K_Ru in a-Ru50Zr50, mean over sites
functional: RPBE on r2SCAN geometries
remark: not checked against measurements; a learned potential made the glass
substitution energy (against bulk K and bulk Ru): 4.60 eV

one Zn atom filling a single Si vacancy 3.4 Å beneath the Si/Ti-terminated (210) facet of TiSi, axes b < c < a
functional: r2SCAN+rVV10 on rescaled rev-vdW-DF2 geometries
remark: the same calculation in rev-vdW-DF2 missed its lab check on pure metals
substitution energy (Zn taken from solid Zn, Si returned to solid Si): 1.27 eV
segregation energy (from the like site 5.0 Å deep, negative if this site is favored): 0.09 eV

H substituting for one Al atom in the outermost atomic layer of Al-terminated RuAl(100), H sits at the side of the vacancy, whose formation is included
functional: rev-vdW-DF2
remark: this method missed its lab check on pure metals
substitution energy (H taken from gaseous ½ H2, Al returned to solid Al): 1.76 eV
segregation energy (from the like site 5.8 Å deep, negative if this site is favored): -2.21 eV

Sc_Ni in FM Ni(111) (site depth 4.0 Å)
functional: BEEF-vdW on rescaled rev-vdW-DF2 geometries
remark: the same calculation in rev-vdW-DF2 missed its lab check on pure metals
substitution energy (Sc taken from solid Sc, Ni returned to ferromagnetic solid Ni): -1.02 eV